Computed values

Within PBE, cubic CrCoNiGa [F-43m] is found to have an energy of formation of -0.1 eV per atom.
Within r2SCAN, rhombohedral ScWN<sub>3</sub> [R3c] is found to have a net moment of 0.0 μB per atom.